Simulation summary

## amorphous Si3N4 with NH2 and NH surface densities of 4.3 and 4.3 nm⁻², etch step (*N)Si(OH)3 + H2O(g) → *NH + Si(OH)4(g) (H2O breaking the last Si-N back bond, with a neighbouring group of the surface as the proton's relay; once the site has reacted with 2 H2O), scission of the 1.75 Å bond at the Si with starting bonds Si-O 1.62, 1.64, 1.64 Å and Si-N 1.75 Å, in-plane cell area 1.16 nm²
HSE06-D3(BJ)//r2SCAN+rVV10 results
remark: not checked against measurements; its edge-sharing tetrahedra may be unusually reactive; one patch of a glass that a learned potential made; one site of one small amorphous model; the surface is metastable, as it has a lower form
overall reaction energy (isolated reactants to isolated products): 0.16 eV
reaction energy from separated reactants to adsorbed products: -0.86 eV
desorption energy E_des of the volatile product: 1.01 eV

## the reaction SiI2OCH(CH3)2* → SiIOCH(CH3)2* + I* on Si/Ti-terminated C54-TiSi2(131) (axes a < b < c)
r2SCAN+rVV10//rev-vdW-DF2 results
remark: not checked against measurements
reaction energy relative to isolated adsorbed species, without coadsorbate interactions: -1.31 eV

## reaction Al(Me-amd)(CH3)* → Al(CH3)* + Me-amd* on Al/Cu-terminated θ-CuAl2(101), Me-amd: N,N'-dimethylacetamidinate
RPBE//rev-vdW-DF2 results
remark: this method puts whole depositions too far uphill
reaction energy relative to isolated adsorbed species, without coadsorbate interactions: 0.14 eV

## bond scission in SiI3CH3* to give CH3* and SiI3* on ZrSi2(021) with Si termination (axis convention c < a < b)
rev-vdW-DF2 results
remark: not checked against measurements
reaction energy relative to isolated adsorbed species, without coadsorbate interactions: -1.17 eV

## amorphous hydrogenated silicon carbonitride (a-SiCN:H) containing 21 at.% hydrogen (Si46N32C26H28 model), reaction Si-C + H2 → Si-H + H-C of one molecule with one Si-C bond, average of 3 typical bonds
PBE0-D3(BJ) on r2SCAN+rVV10 geometries results
remark: the same calculation in r2SCAN+rVV10 missed its lab check on reaction energies; the glass is a bond-switching model; this glass's gap and easiest reactions may be those of defects
net reaction energy E_rxn (reference: molecule in vacuum and empty glass matrix, negative values favorable): 1.44 eV

## elementary step CHCO* + * → CHC* + O* on Rh(100)
rev-vdW-DF2 results
remark: not checked against measurements
reaction energy relative to isolated adsorbed species, without coadsorbate interactions: -0.13 eV

## CuCl(110), ligand transfer Cl* + CH3COOH → CH3COO* + HCl, which hands CH3COO to a top Cu atom (originally bonded to 3 Cl), 1.60 nm² cell
HSE06-D3(BJ)//r2SCAN+rVV10 results
remark: not checked against measurements; the ligand ends on another atom; the product has a lower form; the whole slab distorted, so it may not be the real surface
overall reaction energy, separated reactants to separated products: 1.21 eV

## COH(ads) → CO(ads) + H(ads) on RuAl(110) with mixed Al/Ru termination
rev-vdW-DF2 results
remark: not checked against measurements
reaction energy relative to isolated adsorbed species, without coadsorbate interactions: -1.07 eV

## amorphous SiO2 surface with an OH density of 4.1 nm⁻², etch step (*O)3Si(OH) + HF(g) + NH3(g) → (*O)2SiF(OH) + *OH + NH3(g) (HF breaking the Si-O back bond, with NH3 as the proton's relay), site with one Si atom initially bonded to four O atoms (1.59, 1.61, 1.64, 1.65 Å), 1.45 nm² surface cell
HSE06-D3(BJ)//r2SCAN+rVV10 results
remark: not checked against measurements; one patch of a glass that a learned potential made; one site of one small amorphous model; the surface is metastable, as it has a lower form
overall reaction energy, separated reactants to separated products: -1.23 eV
E_rxn at the best site found, isolated reactants to isolated products: -1.36 eV
reaction energy from the separated reactants to the adsorbed products, before desorption: -2.11 eV
desorption energy of the product molecule: 0.88 eV

## AlN(10-10) with each topmost Al capped by one NH2 and each topmost N by one H, etch step *NH + HCl(g) → Cl (held as an anion, near the surface but with no covalent bond to it) + *NH-H (HCl splitting its H-Cl bond), cell area 0.93 nm²
HSE06-D3(BJ)//r2SCAN+rVV10 results
remark: not checked against measurements; other bonds change too
relative energy of the product (separated reactants = 0): -1.58 eV

## the reaction NiCp2* → Ni(Cp)* + (Cp)* on Ni(111)
RPBE//rev-vdW-DF2 results
remark: this method puts whole depositions too far uphill
reaction energy relative to isolated adsorbed species, without coadsorbate interactions: -1.52 eV

## the reaction Hf(CH3)(NH3)Cp2* → Hf(CH3)Cp2* + NH3* on Hf/N-terminated HfN(100)
rev-vdW-DF2 results
remark: this method puts whole depositions too far uphill
reaction energy relative to isolated adsorbed species, without coadsorbate interactions: -1.29 eV

## reaction SiH4* → SiH3* + H* on Si-terminated PtSi(011) (axes b < a < c) precovered with 15.8 Si per nm², supercell area of 1.58 nm²
optB88-vdW//rev-vdW-DF2 results
remark: not checked against measurements; the surface itself rearranges; the layer rearranges into a lower form than its reference; an adsorbed state may be short-lived; the search may have missed a lower arrangement of the layer
reaction energy relative to isolated adsorbed species, without coadsorbate interactions: -1.48 eV

## reaction SiH3CH3* → CH3* + SiH3* on Si-terminated Mo3Si(110) precovered with 7.4 CH3 per nm², supercell area of 1.35 nm²
optB88-vdW//rev-vdW-DF2 results
remark: not checked against measurements; the layer rearranges into a higher form than its reference, and a lower one may exist; the layer rearranges into a lower form than its reference; the layer has a lower arrangement that the search missed
reaction energy relative to isolated adsorbed species, without coadsorbate interactions: 0.56 eV

## decomposition SiH3SiH2SiH2* → SiH3SiH2* + SiH2* on MoSi2(110) (tetragonal, Mo/Si-terminated)
r2SCAN+rVV10//rev-vdW-DF2 results
remark: not checked against measurements; a bond is so stretched that an adsorbate may be little more than its pieces; an adsorbate has partly split
reaction energy relative to isolated adsorbed species, without coadsorbate interactions: -0.27 eV

## amorphous phase of TiSi2O6, reaction Si-O + H2O → Si-OH + H-O of one molecule with one Si-O bond, average of 3 typical bonds
PBE0-D3(BJ) on r2SCAN+rVV10 geometries results
remark: the same calculation in r2SCAN+rVV10 missed its lab check on reaction energies; a learned potential made the glass; the search is unsure in glasses with a metal; at some sites the attacked bond doesn't fully break
net reaction energy E_rxn (reference: molecule in vacuum and empty glass matrix, negative values favorable): 0.21 eV

## the reaction CH3OH* + O* → CH3O* + OH* on Mo(110) precovered with 10.7 O per nm², 1.12 nm² cell
rev-vdW-DF2 results
remark: not checked against measurements; the layer rearranges into a lower form than its reference; the layer has a lower arrangement that the search missed
reaction energy relative to isolated adsorbed species, without coadsorbate interactions: -0.77 eV

## reaction Ni(CO)* → Ni* + CO* on Ni/Si-terminated NiSi(010) (axes b < a < c)
optB88-vdW//rev-vdW-DF2 results
remark: this method puts whole depositions too far uphill
reaction energy relative to isolated adsorbed species, without coadsorbate interactions: 0.45 eV

## otherwise clean (110) surface of GaAs subjected to −3.0% strain in the surface plane, reaction H* + H* → H2(g) (recombinative desorption) at two bonded surface atoms (Ga-H and As-H), 1.27 nm² supercell
rev-vdW-DF2//r2SCAN+rVV10 results
remark: not checked against measurements
energy change of reaction, final state = separated products: -0.05 eV
energy of reaction to the adsorbed products (desorption not included): -0.10 eV
desorption energy E_des (gaseous product): 0.04 eV

## HfF4(100), ligand transfer F* + SiCl4 → Cl* + SiFCl3, which hands Cl to a top Hf atom (originally bonded to 6 F; already with 2 Cl in place of as many F), 1.52 nm² cell
ωB97M-V//r2SCAN+rVV10 results
remark: not checked against measurements; other bonds change too
overall reaction energy, separated reactants to separated products: 0.19 eV
reaction energy from the separated reactants to the adsorbed products, before desorption: -0.67 eV
desorption energy of the product molecule: 0.86 eV

## the reaction IrCp(CO)* → Ir(CO)* + (Cp)* on Ir(100)
RPBE//rev-vdW-DF2 results
remark: this method puts whole depositions too far uphill; an adsorbate's ring lies on the surface, and has nearly left its metal
reaction energy relative to isolated adsorbed species, without coadsorbate interactions: -0.54 eV

## 4H-SiC(000-1):H (1 H per top C), etch step (*Si)3CH + NF2(g) → (*Si)3C• + NHF2(g) (NF2• taking H), cell area 0.98 nm²
HSE06-D3(BJ)//r2SCAN+rVV10 results
remark: not checked against measurements; on the hexagonally stacked one of this polytype's two terraces
overall reaction energy (isolated reactants to isolated products): 1.14 eV

## Si loss from SiC(CH3)(NCH3)2* to give Me-amd* + Si* on the Co(0001) facet, Me-amd: N,N'-dimethylacetamidinate
optB88-vdW//rev-vdW-DF2 results
remark: not checked against measurements
reaction energy relative to isolated adsorbed species, without coadsorbate interactions: -0.99 eV

## the reaction CH3CH(CH2)CH3* → CH3C(CH2)CH3* + H* on Al-terminated NiAl(100)
rev-vdW-DF2 results
remark: not checked against measurements
reaction energy relative to isolated adsorbed species, without coadsorbate interactions: -0.30 eV